Formula & Case & Functional & Remark & Nitrogen 1s ionisation energy referred to the adsorbate-free surface's vacuum level after calibration against a single measured line [eV] & N 1s core-level shift with respect to the substrate line [eV] & N 1s CLS in the initial-state approximation, relative to the substrate peak [eV] & Core-hole screening contribution to the N 1s BE shift relative to the substrate signal [eV] \\
\hline
β-Si3N4(0001) surface with 6.0 NH2 and 6.0 NH groups per nm² & surface N atom (bonded to 2 H and Si, and to Hf of the adsorbate; donating an H bond to N; 0.1 Å above the adsorbate-free surface's top heavy atom; one of 2 alike) beside the adsorbed product of the step N-H* + N-HfCl3* → (N)2HfCl2* + HCl (earlier: HfCl4 binds at N-H and loses Cl as HCl), areal coverage of 0.67 per square nanometer & r²SCAN ΔSCF on r²SCAN+rVV10 geometries & its lab check passed, but had no case like this; the product may have lower forms & 402.60 & 2.18 & 1.49 & 0.69 \\